Computed values

Calculations on Ca-W co-doped m-HfO2 (P21/c), 3.12 cat% Ca and 3.12 cat% W (relaxed lattice parameters and positions (zero stress), one Hf30CaWO64 SQS, no configurational averaging) with r²SCAN+rVV10 yield a density of 9.998 g/cm³ and an effective polar phonon frequency of 341 cm-1. Calculations on a W–Ba defect pair (W_Hf–Ba_Hf) in monoclinic hafnium dioxide (P21/c) (charge +1, spin 1/2, about C1 symmetry, nucleus: W with 7 O at 1.79 to 2.25 Å, part of the defect, 4.68 Å from the atom with the most spin) with DD-PBE0 on HSE06 geometries (remark: transition-metal guests' couplings missed their lab check; a lower, rearranged state exists; the PAW potential made test molecules' isotropic parts too large; the isotropic part lacks core polarization) yield an isotropic ¹⁸³W hyperfine coupling a of -0.20 MHz. With r²SCAN ΔSCF on r²SCAN+rVV10 geometries, we obtain for an N atom (in NH4, which has no bond to the surface; bonded to 4 H; donating 5 H bonds to O) of reacted NH3 (turned into NH4 (with H from the slab, with no bond to the surface)) on hydroxylated α-Al2O3(0001), with 5.1 terminal OH and 5.1 bridging OH per nm² (coverage 0.73 per nm²) (remark: other products may be lower) a core-level N 1s binding energy (from the vacuum level of the adsorbate-free surface, calibrated to one measured line) of 407.03 eV. With DD-PBE0 on HSE06 geometries, we obtain for a Ga–As defect pair (Ga_As–As_Ga) in cubic gallium(III) arsenide (charge -1, spin 1/2, about C3v symmetry, nucleus: As with 4 Ga at 2.45 to 2.46 Å, 3.93 Å from the atom with the most spin, mean of 6 alike) (remark: this charge is never the stable one; rough, as it's sensitive to the k-mesh) a quadrupole coupling eQVzz/h of ⁷⁵As of 6.16 MHz. With RPBE//r²SCAN+rVV10, we obtain for the etch step (*N)2(*NH)SiCl + HF(g) + HF(g) → (*N)2SiClF + *NH2 + HF(g) (HF breaking the Si-N back bond (to *NH), with a second HF as the proton's relay) on β-Si3N4(0001) with Cl and NH coverages of 6.0 and 6.0 nm⁻² (1.50 nm² surface cell) (remark: r2SCAN+rVV10 missed its lab check on barriers; a higher saddle may lie on the way; the path runs on past a lower adduct) an activation barrier (from the adsorbed state) of 2.25 eV, a transition-state energy (relative to the separated reactants) of 2.13 eV, a reverse barrier (from an intermediate) of 1.07 eV and an overall barrier (largest rise from any state to a later one, desorption included) of 2.25 eV. With r²SCAN+rVV10//rev-vdW-DF2, we obtain for OH* on Rh(111) at an acac precoverage of 1.3 nm⁻² (1.57 nm² cell, acac: acetylacetonate) (remark: the same calculation in rev-vdW-DF2 missed its lab check on clean surfaces; the slab's lower magnetic state isn't used) a formation energy (against H2O(g) and H2(g)) of -0.28 eV. With HSE06 ΔSCF on r²SCAN+rVV10 geometries, we obtain for a surface Al atom (bonded to 3 N; 2.1 Å below the adsorbate-free surface's top heavy atom) beside reacted InMe3 (split into C2H6In (on Al and F) and CH3 (on Al)) on AlN(0001), with three F for every four top Al atoms (coverage 1.00 per nm²) (remark: its lab check passed, but had no case like this; the slab has an unscreened polarization field; the slab's own field lowers the top's lines by roughly 0.55 eV against the substrate's; other products may be lower) a core-level Al 2p3/2 binding-energy shift (relative to the substrate's own line) of 0.68 eV. Calculations on a Ga atom (bonded to 4 O; 3.14 Å from the defect) at interstitial H (charge -1; as a hydroxyl; nearest metals Zn at 2.2 Å, Zn at 2.4 Å, Zn at 2.5 Å, In at 3.0 Å and In at 3.1 Å) in amorphous In-Ga-Zn oxide (In:Ga:Zn = 3:2:1) with LAK on r²SCAN geometries (remark: such values missed their lab check; a learned potential made the glass; the structure isn't a minimum in HSE06; it may ionize in a larger cell; metals trap two of the electrons, and in HSE06 such forms are almost never as stable as charge +1) yield a quadrupole coupling C_Q of ⁷¹Ga of 14.2 MHz. With PBEsol ΔSCF on r²SCAN+rVV10 geometries, we obtain for an N atom (bonded to 2 C and Si, and to Zr of the surface) of intact adsorbed SiH2(NEt2)2 on hydroxylated monoclinic ZrO2(-111), with 4.5 bridging OH per nm² (coverage 0.75 per nm²) (remark: its lab check passed, but had no case like this; a bond of the surface opens) a core-level N 1s binding energy (from the vacuum level of the adsorbate-free surface, calibrated to one measured line) of 403.25 eV. Calculations on *CH2CC → *CHCC + *H on the Hf/N-terminated HfN(100) facet with RPBE//rev-vdW-DF2 yield an activation barrier from the adsorbed reactant of 1.44 eV. Calculations on an O atom (bonded to 4 In; 2.77 Å from the defect) at an O vacancy with one H 2.7 Å away (charge -1; as H on metal; the missing O was bonded to 3 In; the metals nearest to the vacant site are Ga at 1.6 Å, In at 2.1 Å, In at 2.1 Å, In at 2.2 Å and In at 3.9 Å) in amorphous mixed oxide of indium, gallium and zinc in the atomic proportions 10:1:1 with r2SCAN meta-GGA (remark: such values missed their lab check; a learned potential made the glass; it may ionize in a larger cell; metals trap two of the electrons, and in HSE06 such forms are almost never as stable as charge +1) yield a quadrupole coupling C_Q of ¹⁷O of 1.93 MHz and a field-gradient asymmetry η of 0.39. With r²SCAN+rVV10, we obtain for the etch step (*Si)SiCl3 + *Si-Cl → *Si-*Si + SiCl4(g), where the two that stay were already bonded before the step (SiCl4 leaving, with a neighbour's Cl; once the site has reacted with 2 Cl2; Ge in place of one of the site's Si neighbours) on Si(100) 2×1 with both atoms of every dimer bearing one Cl (1.18 nm² surface cell) (remark: not checked against measurements; includes the strain of a crowded layer; the atom is taken from another neighbour than the equation's) a reaction energy (to the separated products, at the best site found) of -1.42 eV.